Simulation summary

NiAuCu2 (R3m) was studied in DFT (r2SCAN), where its unit cell dimension a equals 2.687 angstrom, its cell parameter along the c axis equals 25.03 angstrom, its calculated density equals 12.19 g/cc and its average distance from each atom to its closest neighbor equals 2.529 angstrom.